## (100)-oriented monoclinic Co-Pd compound Co6Pd surface (#12), 4.2 Å thick
MACE-MPA-0 (machine-learned potential) results
surface energy: 2.2 J/m2